First-principles data

When the gas-phase dissociative electron attachment e⁻ + TiCl3(NHMe) → TiCl3 + NHMe⁻ is calculated with r2SCAN-D4//ωB97X-D3(BJ) (remark: not checked against measurements), the minimum energy thermochemically required for the reaction at 0 K is 3.09 eV. We ran ωB97M-V//ωB97X-D3(BJ) on the O⁻ + SF4⁺ ion-pair channel of gas-phase SOF4 under electron impact (remark: not checked against measurements) and found that its minimum energy thermochemically required for the reaction at 0 K is 13.86 eV. We ran B2GP-PLYP-D3(BJ)//ωB97X-D3(BJ) on the gas-phase dissociative ionization e⁻ + tmeda → CH3NCH2CH2N(CH3)2 + CH3⁺ + 2 e⁻ (parent molecule: tetramethylethylenediamine) (remark: this method's mean absolute error is over its lab check's limit) and found that its minimum energy thermochemically required for the reaction at 0 K is 12.95 eV. We ran r2SCAN-D4//ωB97X-D3(BJ) on dissociative electron capture by gaseous Sn(SH)4 to form the Sn(SH)3⁻ anion and neutral SH (remark: not checked against measurements) and found that its minimum energy thermochemically required for the reaction at 0 K is -0.29 eV. We ran PBE0-D3(BJ)//ωB97X-D3(BJ) on the gas-phase dissociative electron attachment e⁻ + Ge(OH)(dmamp) → Ge(dmamp) + OH⁻ (dmamp: 1-dimethylamino-2-methyl-2-propoxo) (remark: not checked against measurements) and found that its minimum energy thermochemically required for the reaction at 0 K is 2.69 eV. When the gas-phase dissociative ionization e⁻ + LaCl3(NCMe) → LaCl2(NCMe) + Cl⁺ + 2 e⁻ (NCMe: acetonitrile) is calculated with ωB97M-V//ωB97X-D3(BJ) (remark: not checked against measurements), the minimum energy thermochemically required for the reaction at 0 K is 18.11 eV. We ran r2SCAN-D4//ωB97X-D3(BJ) on the gas-phase dissociative electron attachment e⁻ + GeMe3(NH2) → GeMe3 + NH2⁻ (remark: not checked against measurements) and found that its minimum energy thermochemically required for the reaction at 0 K is 3.02 eV. When the gas-phase ion-pair formation e⁻ + SiMeCl → SiMe⁺ + Cl⁻ + e⁻ is calculated with ωB97M-V//ωB97X-D3(BJ) (remark: not checked against measurements), the minimum energy thermochemically required for the reaction at 0 K is 7.84 eV.